| Crystal | Space group | Method | Remark | Magnetic moment [μB/atom] |
|---|---|---|---|---|
| MnSi2B2O8 | P-1 | r2SCAN+U | the magnetic order is undecided | 0.38 |
| Na4Li8Sn3Te12 | C2 | HSEsol | - | 0.00 |